Simulation summary

Task: estimate the a mean-field microkinetic model on rev-vdW-DF2 (worse than guessing on published processes) result for thermal ALD of TiAl on Al-terminated γ-TiAl(110) from Ti(C6H6)2, then AlH3(N(CH3)3) (doses: 10 Pa for 2 s then 100 Pa for 10 s, with 5 s purges) (remark: this model missed its lab check; the model has no sink for the precursor's carbon, so any that stays limits growth; some by-products' volatility is assumed; saturation is unsure, as dense layers rebuild the surface; no growth of TiAl, with solid TiC favoured; that may be false, as this functional puts deposition too far uphill; not yet steady; the lack of growth may be false, as a ligand can't leave in the model).
Answer: net Al growth per cycle at 100 °C 0.013 atoms/nm² and net Ti growth per cycle at 100 °C 0.00 atoms/nm²

Task: estimate the a mean-field microkinetic model on optB88-vdW//rev-vdW-DF2 (worse than guessing on published processes) result for thermal ALD of CoAl with Co(1,4-diisopropyl-1,4-diazabutadiene)2, AlI₃ and H₂ dosed in that order onto the (110) face of CoAl terminated by both aluminum and cobalt (doses: 10 Pa for 2 s then 100 Pa for 10 s then 100 Pa for 10 s, with 5 s purges, iPr-dad: 1,4-diisopropyl-1,4-diazabutadiene) (remark: this model missed its lab check; the model has no sink for the precursor's carbon, so any that stays limits growth; no growth of CoAl, with solid AlN favoured; that may be false, as this functional puts deposition too far uphill; not yet steady).
Answer: net Al growth per cycle at 200 °C 0.00 atoms/nm² and net Co growth per cycle at 200 °C 0.034 atoms/nm²

Task: estimate the a mean-field microkinetic model on RPBE//rev-vdW-DF2 (worse than guessing on published processes) result for thermal ALD of RuAl on Al-terminated RuAl(100) from Ru(chd)(CO)3, then AlH(CH3)2 (doses: 10 Pa for 2 s then 100 Pa for 10 s, with 5 s purges, chd: 1,3-cyclohexadiene) (remark: this model missed its lab check; growth from the precursor alone may be false; the model has no sink for the precursor's carbon, so any that stays limits growth; some by-products' volatility is assumed; the cycles deposit an excess of the co-reactant's metal; the co-reactant alone keeps depositing its own metal).
Answer: net Al growth per cycle at 300 °C 6.5 atoms/nm², net Ru growth per cycle at 300 °C 0.00 atoms/nm², net Al growth per cycle at 400 °C 430 atoms/nm² and net Ru growth per cycle at 400 °C 0.00 atoms/nm²

Q: What does a mean-field microkinetic model on rev-vdW-DF2 (worse than guessing on published processes) give for thermal ALD of Al3Ti on Al-terminated Al3Ti(110) from Ti(CH3)2Cp2, then Al(N(CH3)2)3, then H2 (doses: 10 Pa for 2 s then 100 Pa for 10 s then 100 Pa for 10 s, with 5 s purges) (remark: this model missed its lab check; the model has no sink for the precursor's carbon, so any that stays limits growth; saturation is unsure, as dense layers rebuild the surface; no growth of Al3Ti, with solid AlN favoured; that may be false, as this functional puts deposition too far uphill; not yet steady)?
A: The net Al growth per cycle at 200 °C is 0.00 atoms/nm², the net Ti growth per cycle at 200 °C is 0.00 atoms/nm², the net Al growth per cycle at 300 °C is 0.084 atoms/nm², the net Ti growth per cycle at 300 °C is 0.00 atoms/nm², the net Al growth per cycle at 400 °C is 0.37 atoms/nm² and the net Ti growth per cycle at 400 °C is 0.00 atoms/nm².